DFT results

We ran r2SCAN meta-GGA on Sc4CuAg3 (P4/mmm, tetragonal) and found that its shear modulus G is 36.3 GPa, its Young's modulus is 96.1 GPa, its Poisson ratio is 0.32, its crystallographic density D_x is 6.14 g/cm^3, its bulk modulus B is 90.4 GPa and its universal anisotropy index (5G_V/G_R + K_V/K_R − 6) is 0.59. We ran HSE06 hybrid DFT on BiZnInF6 (P312, trigonal) and found that its theoretical direct band gap is 4.50 eV, its theoretical E_gap with SO coupling is 3.54 eV and its theoretical lowest direct bandgap including spin-orbit interaction is 3.66 eV.